Calculated properties

[HSE06@PBE] diamond cubic elemental silicon (111) surface, film thickness: 12.6 Å, termination: H: theoretical lowest direct band-gap energy E_dir = 2.410 eV; vs experiment: bulk Si (Fd-3m): smallest direct gap = 3.4 eV (298 K, at Γ)
[HSE06 hybrid DFT] beta-trisilicon tetranitride (0001) surface in P6_3/m, d_slab = 5.8 Å: theoretical lowest direct band-gap energy E_dir = 3.611 eV; vs experiment: bulk Si3N4 (γ, spinel, Fd-3m): band gap = 5.05 eV (direct)
[DFT-LDA] Janus SnSSe in P3m1: theoretical lowest direct band-gap energy E_dir = 0.984 eV
[HSE06 hybrid DFT] Cd2AsCl in P3m1, (11-20) surface, 9.0 Å film: theoretical lowest direct band-gap energy E_dir = 1.448 eV
[HSE06@PBE] ordered WS1.25Se0.75 in Cm, 2D slab, 1L: theoretical lowest direct band-gap energy E_dir = 2.356 eV
[HSE06 hybrid DFT] ordered Mg0.8Zn0.2O, (100)-oriented film, ≈9-Å-thick layer, film plane {211} in the underlying cubic frame: theoretical lowest direct band-gap energy E_dir = 1.215 eV
[rev-vdW-DF2] SnGe3SSe3 in R3m: theoretical lowest direct band-gap energy E_dir = 0.351 eV
[WC] Ge2Sc2SeTe4 in Cm, (010) surface, 8.6 Å film: theoretical lowest direct band-gap energy E_dir = 1.152 eV